Calculated properties

- zinc cyanamide (I-42d): r²SCAN formation enthalpy -0.15 eV per atom
- film of Fm-3m sodium fluoride (100) on C2/c bismuth vanadate (010): r2SCAN+rVV10 with HSE06 band edges valence-band offset (film minus the substrate) -2.06 eV, conduction-band offset (film minus the substrate) 3.63 eV
- bismuth tellurobromide/phosphorene van der Waals heterostructure: r2SCAN+rVV10 (remark: unreliable, as it has next to no gap) E<sub>bind</sub> 12.8 meV Å⁻², van der Waals gap 3.43 Å, interface dipole (ID) -0.00269 eV
- Pm-3m ZrRu(111) covered by Fm-3m platinum(111), coincidence cell 2: r2SCAN+rVV10 work of separation W<sub>sep</sub> 4.69 J m-2, minimum atom–atom distance between film and substrate 2.64 Å, work function difference (film minus the substrate) 1.71 eV